DFT results

With SCAN, we obtain for Pt2Mo-type VNi2 [Immm] (remark: doubtful: it includes the strain energy of another functional's geometry) a ΔE<sub>f</sub> of -0.2 eV atom⁻¹.
Calculations on scandium bismuth aluminum oxide (ScBi<sub>2</sub>AlO<sub>6</sub>) [R-3] with MACE-MPA-0 (machine-learned potential) yield a bulk elastic modulus of 100 GPa.
With DFT (r2SCAN), we obtain for scandium indium nitride (Sc<sub>5</sub>In<sub>2</sub>N<sub>7</sub>) [I4/mmm] a calculated bandgap energy of 0.6 eV.
With DFT (LDA), we obtain for C5 Ge3 Si4 Sn4 [P3m1] (pressure: 6 GPa) a mean density of states in a window of roughly ±0.4 eV centred on E<sub>F</sub> of 0.170 states/eV per atom.
Calculations on Ge1 Mo1 Si1 [Cmmm] (-2.4% [001] uniaxial strain) with DFT-PBE yield a mean density of states in a window of roughly ±0.2 eV centred on E<sub>F</sub> of 0.163 states/eV per atom, an energy relative to the unstrained structure of 10.60 meV per atom and an axial stress under uniaxial loading (tensile positive) of -9.816 GPa.
With DFT (r2SCAN), we obtain for ordered Sn<sub>0.25</sub>Si<sub>0.75</sub>C [Amm2] a ΔE<sub>f</sub> of 0.0 eV atom⁻¹.
With DFT-PBEsol, we obtain for Al5PAs4 [R3m] an average volume per atom of 22 Å^3/atom.
With DFT (r2SCAN), we obtain for cadmium tin oxide (CdSnO<sub>2</sub>) [P4/nmm] (pressure: 3 GPa) a relative volume change of -4.861 %.